We ran r²SCAN on Zr2NiN (Cmcm) and found that its density is 7.32 g/cm^3, its energy relative to the most stable decomposition products is 86 meV/atom, its E_coh per atom is 6.32 eV/atom and its total density of states (TDOS) at EF is 0.67 per eV per atom.
We ran r2SCAN+rVV10 on tetragonal In2ZrBr6 (I4/m) and found that its density is 4.70 g/cm^3, its energy relative to the most stable decomposition products is 5 meV/atom and its E_coh per atom is 3.48 eV/atom.
We ran r²SCAN on monoclinic NaZnInTe3 (Cc) and found that its density is 4.68 g/cm^3, its energy relative to the most stable decomposition products is 33 meV/atom and its E_coh per atom is 2.62 eV/atom.
When rhombohedral LiBi2SbO6 (R3) is calculated with PBEsol, the density is 8.11 g/cm^3.
We ran r²SCAN on CsLiHfTe3 (Cmcm) and found that its density is 5.78 g/cm^3, its energy relative to the most stable decomposition products is 14 meV/atom and its E_coh per atom is 3.74 eV/atom.
When orthorhombic TlZnMoO4(OH) (Pnma) is calculated with r²SCAN, the density is 6.02 g/cm^3, the energy relative to the most stable decomposition products is -9 meV/atom and the E_coh per atom is 4.54 eV/atom.
We ran optB86b-vdW on rhombohedral Pb3MgI8 (R-3m) and found that its density is 5.74 g/cm^3 and its energy relative to the most stable decomposition products is 16 meV/atom.
When HfPS (P4/nmm) is calculated with r²SCAN, the density is 8.04 g/cm^3, the energy relative to the most stable decomposition products is 131 meV/atom, the E_coh per atom is 5.53 eV/atom and the total density of states (TDOS) at EF is 0.27 per eV per atom.
As measured, NaClO3 (FeSi type, P213) has a density of 2.49 g/cm³. We ran r²SCAN on NaClO3 (R3m) and found that its density is 2.44 g/cm^3, its energy relative to the most stable decomposition products is 172 meV/atom and its E_coh per atom is 2.86 eV/atom.
We ran r2SCAN+rVV10 on tetragonal Cd2GeS4 (I-42m) and found that its density is 4.08 g/cm^3 and its E_coh per atom is 3.34 eV/atom.
We ran r²SCAN on hexagonal YCuO3 (P6_3/mmc) and found that its density is 5.45 g/cm^3, its E_coh per atom is 5.54 eV/atom and its total density of states (TDOS) at EF is 0.149 per eV per atom.
We ran r2SCAN+rVV10 on monoclinic aluminum orthovanadate (AlVO4) (P2/c) and found that its density is 4.34 g/cm^3, its energy relative to the most stable decomposition products is 33 meV/atom and its E_coh per atom is 6.20 eV/atom.
When tetragonal SrMg4 (I4/mmm) is calculated with r²SCAN, the density is 2.06 g/cm^3, the energy relative to the most stable decomposition products is 120 meV/atom, the E_coh per atom is 1.69 eV/atom and the total density of states (TDOS) at EF is 0.60 per eV per atom.
We ran r2SCAN+rVV10 on monoclinic SrPtI6 (C2/c) and found that its density is 5.84 g/cm^3 and its E_coh per atom is 2.92 eV/atom.
When rhombohedral NaIBr2 (R-3m) is calculated with r2SCAN+rVV10, the density is 3.63 g/cm^3, the energy relative to the most stable decomposition products is 49 meV/atom and the E_coh per atom is 2.27 eV/atom.
We ran r²SCAN on monoclinic Na2PbMgO4 (P2/m) and found that its density is 5.88 g/cm^3, its energy relative to the most stable decomposition products is 32 meV/atom and its E_coh per atom is 4.09 eV/atom.